First-principles data

The band of the twist of NH2 bonded to Hf and Si (one mode per cell) at the reacting site after the step N-H* + HfCl4 → N-HfCl3* + HCl on NH2/H-terminated Si(100)-(2×1) (one of each per dimer, all NH2 on the same side of the dimer row) (simulation cell of 1.2 nm²) was studied in rev-vdW-DF2 (remark: not checked against measurements; the product may have lower forms), where its surface-normal component of the infrared intensity per cell equals 0.1 km/mol.
The band of the symmetric Si-O stretch of OH bonded to Si (mixed with the motion of the slab's own bonds; one mode per cell) at the reacting site after the step O-H* + SiMe3Cl → O-SiMe3* + HCl on amorphous SiO2 surface model (OH coverage = 4.1 nm⁻²) (simulation cell of 1.5 nm²) was studied in r2SCAN+rVV10 (remark: not checked against measurements; one small patch, and a learned potential made the glass; the product may have lower forms), where its surface-normal component of the infrared intensity per cell equals 29 km/mol.
The band of the symmetric N-H stretch of weakly hydrogen-bonded NH2 bonded to Si (one mode per cell) at the reacting site after the step N-MoCl4* + NH3 → N-MoCl3(NH2)* + HCl (earlier: MoCl5 binds at N-H and loses Cl as HCl; one surface proton had also moved) on NH2/NH-terminated β-Si3N4(0001) (6.0 NH2 nm⁻², 6.0 NH nm⁻²) (simulation cell of 1.5 nm²) was studied in rev-vdW-DF2 (remark: not checked against measurements; the product may have lower forms), where its surface-normal component of the infrared intensity per cell equals 5.7 km/mol.
Within DFT (PBEsol), the band of the bend of CH bonded to two C and Hf (the 8th highest in wavenumber of 8 such; one mode per cell) at the reacting site after the step O-H* + Hf(MeCp)2Me(OMe) → O-Hf(MeCp)2(OMe)* + CH4 on hydroxylated α-Al2O3(0001), with 15.3 bridging OH per nm² (1.4 nm² cell) (remark: not checked against measurements; the product may have lower forms; rough, from few k-points) is found to have a per-cell infrared absorption intensity summed over x and y in the surface plane of 24 km/mol.